Task: estimate the r2SCAN+U result for a Bi2InCrO6(0 1 0) slab (P21/c, monoclinic) (O termination above O and BiO).
Answer: shift of the outer O atoms toward the vacuum, relative to the slab midplane -0.23 angstrom

Task: estimate the r²SCAN result for the (112) surface of CaPd2P2 (I4/mmm) (ending in P over CaPd2).
Answer: shift of the outer P atoms toward the vacuum, relative to the slab midplane 0.04 angstrom

Q: What does r²SCAN give for a KNaMoO2F4(1 1 1) slab (P4/nmm, tetragonal) (O termination above MoF3)?
A: The shift of the outer O atoms toward the vacuum, relative to the slab midplane is 0.86 angstrom.

Q: What does r²SCAN give for the (110) surface of Ca3Ni4Si4 (I-43m) (ending in half a plane of Ca over Si)?
A: The shift of the outer Ca atoms toward the vacuum, relative to the slab midplane is -0.14 angstrom.

Q: What does r²SCAN give for an InNb3S6(0001) slab (P63/mcm, hexagonal) (half a plane of In termination above 3 S)?
A: The shift of the outer In atoms toward the vacuum, relative to the slab midplane is 0.02 angstrom.

Q: What does r²SCAN give for the (100) surface of Co5Ni4 (I4/mmm) (ending in half a plane of CoNi2 over Co2Ni)?
A: The shift of the outer Ni atoms toward the vacuum, relative to the slab midplane is -0.09 angstrom and the shift of the outer Co atoms toward the vacuum, relative to the slab midplane is -0.14 angstrom.

Task: estimate the r²SCAN result for the (10-11) surface of LaIr3B2 (P6/mmm) (ending in half a plane of Ir over B).
Answer: shift of the outer Ir atoms toward the vacuum, relative to the slab midplane -0.47 angstrom

Task: estimate the r²SCAN result for an Y2MoO6(1 0 0) slab (P42/mnm, tetragonal) (O termination above 2 O).
Answer: shift of the outer O atoms toward the vacuum, relative to the slab midplane 0.03 angstrom

Q: What does r2SCAN+U give for a clinopyroxene manganese metagermanate(1 1 0) slab (O termination above Mn)?
A: The shift of the outer O atoms toward the vacuum, relative to the slab midplane is -0.02 angstrom.

Task: estimate the r²SCAN result for the (100) surface of Mn2As (P4/nmm) (ending in Mn2As over Mn2As).
Answer: shift of the outer As atoms toward the vacuum, relative to the slab midplane 0.08 angstrom

Task: estimate the r²SCAN result for the (101) surface of PbGaO(BO3) (Pnma) (ending in O over B, Pb, 2 O, Pb and O).
Answer: shift of the outer O atoms toward the vacuum, relative to the slab midplane -0.99 angstrom

Task: estimate the r²SCAN result for a monoclinic aluminum niobate(0 1 0) slab (AlNbO4 termination above AlNbO4).
Answer: shift of the outer Al atoms toward the vacuum, relative to the slab midplane -0.14 angstrom and shift of the outer Nb atoms toward the vacuum, relative to the slab midplane -0.06 angstrom

Task: estimate the r²SCAN result for a TiAuIn(1 1 0) slab (F-43m, cubic) (TiAuIn termination above TiAuIn).
Answer: shift of the outer Ti atoms toward the vacuum, relative to the slab midplane -0.12 angstrom, shift of the outer Au atoms toward the vacuum, relative to the slab midplane -0.06 angstrom and shift of the outer In atoms toward the vacuum, relative to the slab midplane 0.01 angstrom

Task: estimate the r2SCAN+rVV10 result for a Fe2Ga2S5(0001) slab (P63/mmc, hexagonal) (S termination above Ga).
Answer: shift of the outer S atoms toward the vacuum, relative to the slab midplane 0.02 angstrom

Task: estimate the r²SCAN result for the (101) surface of Ca3PdAg2 (P4/mmm) (ending in CaAg over CaPd).
Answer: shift of the outer Ag atoms toward the vacuum, relative to the slab midplane -0.17 angstrom and shift of the outer Ca atoms toward the vacuum, relative to the slab midplane -0.12 angstrom

Task: estimate the r2SCAN+rVV10 result for a Ba2GaSnAs(1 0 -1) slab (P21/m, monoclinic) (Sn termination above Ba).
Answer: shift of the outer Sn atoms toward the vacuum, relative to the slab midplane -0.30 angstrom

Task: estimate the r²SCAN result for the (-112) surface of Gd3NbO7 (P-1) (ending in O over O and O).
Answer: shift of the outer O atoms toward the vacuum, relative to the slab midplane -0.18 angstrom

Task: estimate the r²SCAN result for an alpha-zirconium monosilicide(2 1 0) slab (Pnma, orthorhombic) (Si termination above Zr).
Answer: shift of the outer Si atoms toward the vacuum, relative to the slab midplane 0.07 angstrom

Task: estimate the r2SCAN+U result for a NaCr3O8(0 0 1) slab (C2/m, monoclinic) (half a plane of Na termination above O).
Answer: shift of the outer Na atoms toward the vacuum, relative to the slab midplane -0.24 angstrom

Q: What does r²SCAN give for a Co3Si4(0 1 0) slab (C2/m, monoclinic) (Co3Si4 termination above Co3Si4)?
A: The shift of the outer Co atoms toward the vacuum, relative to the slab midplane is 0.02 angstrom.

Task: estimate the r2SCAN+U result for a monoclinic tungsten dioxide(0 1 1) slab (O termination above O and W4O4).
Answer: shift of the outer O atoms toward the vacuum, relative to the slab midplane -0.16 angstrom

Task: estimate the r²SCAN result for a Cu4Ge(1 1 0) slab (I4/m, tetragonal) (half a plane of Ge termination above Cu).
Answer: shift of the outer Ge atoms toward the vacuum, relative to the slab midplane -0.24 angstrom

Q: What does r²SCAN give for a Zr2Sn(0 0 1) slab (Pnma, orthorhombic) (Zr termination above Sn)?
A: The shift of the outer Zr atoms toward the vacuum, relative to the slab midplane is -0.29 angstrom.

Q: What does r²SCAN give for the (10-10) surface of Yb2Pb (P63/mmc) (ending in half a plane of Yb over YbPb)?
A: The shift of the outer Yb atoms toward the vacuum, relative to the slab midplane is -0.35 angstrom.